HSE06 predicts that a Pt dopant on a Rh site (next to 8 Al and 6 Rh) in orthorhombic intermetallic Rh$_{4}$CuAl$_{3}$ [Pmmm] (1 in 16) has an energy of substitution of 0.0 eV.
WC predicts that a Se dopant on a B site in hexagonal Pt$_{3}$B (platinum boride) [P6$_{3}$22] (1 in 6) (remark: doubtful: it includes the strain energy of another functional's geometry) has an energy of substitution of 2.7 eV.
PBEsol predicts that a C dopant on a P site in cubic CaRhP (calcium rhodium phosphide) [P2$_{1}$3] (1 in 8) has an energy of substitution of 2.5 eV.
PBEsol+SOC gives Hf substituting for Sc in ScRhPt2 [P4/mmm] (1 in 8) (remark: doubtful: it includes the strain energy of another functional's geometry) an energy of substitution of -0.5 eV.
PBEsol gives a Pt dopant on a Ge site in orthorhombic Cu$_{2}$GeSe$_{3}$ [Imm2] (1 in 5) (remark: doubtful: it relaxed to a cell whose proportions differ from the given one's by over 8%) an energy of substitution of 0.8 eV.
SevenNet-l3i5 (machine-learned potential) predicts that S substituting for O (next to 2 Ca, 1 La and 1 Nb) in Ca2LaNbO6 [R3] (1 in 18) has an energy of substitution of 3.0 eV.
AM05 predicts that a Cd dopant on a Pd site in tetragonal intermetallic La$_{4}$PdAg$_{3}$ [P4/mmm] (1 in 4) (remark: doubtful: it includes the strain energy of another functional's geometry) has an energy of substitution of 0.8 eV.
PET-OMat-S (machine-learned potential) gives Hf substituting for Y in YRhZn4 [F-43m] (1 in 4) an energy of substitution of 0.7 eV.
r2SCAN gives selenium-site phosphorus (site 4 of 4) in Mo3ReSe8 [Imm2, orthorhombic] (substitution level 1/16) (remark: doubtful: it includes the strain energy of another functional's geometry) an energy of substitution of -0.1 eV.
rev-vdW-DF2 gives a Sb dopant on an As site in tetragonal AsCa$_{2}$NZn [P4/mmm] (1 in 6) (remark: doubtful: it includes the strain energy of another functional's geometry) an energy of substitution of 0.4 eV.
PBEsol predicts that Bi substituting for Al in Ta3AlC2 [P63/mmc] (1 in 8) has an energy of substitution of 2.3 eV.
rVV10 predicts that a P dopant on a Te site (site 2 of 7) in trigonal HfPd$_{3}$SeTe$_{7}$ [P3m1] (1 in 21) has an energy of substitution of 0.7 eV.